Calculated properties

* BeAs₂ [#15]: r2SCAN with spin–orbit coupling (remark: The undoped crystal's own electrons and holes change the coefficient by 10 μV/K or more up to 10¹⁸ per cm³ at 600 K and up to 10¹⁹ at 900 K, and the second set's often at heavier doping and lower temperature too. Those values hang on the gap, and on giving electrons and holes the same relaxation time. r2SCAN usually makes a gap too narrow. HSE06 gives these bands a gap of 0.92 eV) S_undoped(300 K) 116 μV K⁻¹, S_undoped(600 K) 27 μV K⁻¹, S_undoped(900 K) 20 μV K⁻¹
* SnC₂O₄ [#15], holes: r2SCAN with spin–orbit coupling 300 K Seebeck coefficient when doped to 1e+18 carriers per cubic centimeter 728 μV K⁻¹, 300 K Seebeck coefficient when doped to 1e+19 carriers per cubic centimeter 530 μV K⁻¹, 300 K Seebeck coefficient when doped to 1e+20 carriers per cubic centimeter 332 μV K⁻¹, 300 K Seebeck coefficient when doped to 1e+21 carriers per cubic centimeter 140 μV K⁻¹
* Sn₃As₂Te₂S₄ [#166]: r2SCAN with spin–orbit coupling (remark: The undoped crystal's own electrons and holes change the coefficient by 10 μV/K or more up to 10¹⁸ per cm³ at 300 K, up to 10¹⁹ at 600 K and up to 10²⁰ at 900 K, and the second set's often at heavier doping and lower temperature too. Those values hang on the gap, and on giving electrons and holes the same relaxation time. r2SCAN usually makes a gap too narrow. HSE06 gives these bands a gap of 0.18 eV) 300 K intrinsic carrier concentration 1.1e+18 per cm³, 600 K intrinsic carrier concentration 1.1e+19 per cm³, 900 K intrinsic carrier concentration 3.8e+19 per cm³
* SrCaCoF7 [Pnma]: r2SCAN+U (remark: without LO-TO splitting) top zone-centre optical mode 573 cm-1